Simulation summary

compound & system & theory & remark & result \\
\hline
reaction Co(acac)2* → Co(acac)* + acac* on Co/Si-terminated CoSi(100) precovered with 14.1 Si per nm² & 1.56 nm² cell, acac: acetylacetonate & harmonic transition-state theory on RPBE//rev-vdW-DF2 & the surface itself rearranges; an adsorbed state may be short-lived; DFT didn't follow the whole path; may be too fast, as any rise to the separated fragments isn't counted; the reactant is unbound in this method, so this means little & log10(k$_f$/s⁻¹) at 200 °C 8.3; log10(k$_f$/s⁻¹) at 300 °C 9.2; log10(k$_f$/s⁻¹) at 400 °C 9.8 \\
an O vacancy with added N near the interface of SiO2 on Si(001) (model 2) & 0.8 Å into the Si from interface 1 & TASK & one site in one model; includes a wider rearrangement of the stack; its depth differs with its charge; the same calculation in HSE06 missed its lab check & E$_t$ − E$_v$ (+1/0), Si 0.32 eV; E$_t$ − E$_v$ (0/-1), Si 0.68 eV \\
thermal ALD of Rh on Rh(211) from Rh(hfac)(CO)2, then NH3 & doses: 10 Pa for 2 s then 100 Pa for 10 s, with 5 s purges, hfac: hexafluoroacetylacetonate & a mean-field microkinetic model on rev-vdW-DF2 (worse than guessing on published processes) & this model missed its lab check; every site acts as a step edge in the model; the precursor already loosens a ligand as it lands; the model has no sink for the precursor's carbon, so any that stays limits growth; self-limited growth & net Rh deposition per ALD cycle at 400 °C 2.4 atoms/nm² \\
zinc-blende AsGa & (O$_{\mathrm{As}}$ + V$_{\mathrm{As}}$) complex, μ$_{tot}$(q = -1) = 1 μB, μ$_{tot}$(q = -2) = 0 μB, q = -1 in a metastable atomic configuration & DD-r2SCAN & one charge is never the lowest (negative U); the same atoms are lower as another defect; one vibration describes it poorly; such barriers missed their lab check, and real ones can be far lower & classical e⁻ capture barrier (CCD curve crossing, q$_{initial}$ = -1) 0.06 eV; Marcus barrier height for electron trapping at the defect with charge -1 0.02 eV \\